We ran r2SCAN+U on Sr4V4O11 (#6) and found that its ΔE_f is -2.9 eV per atom.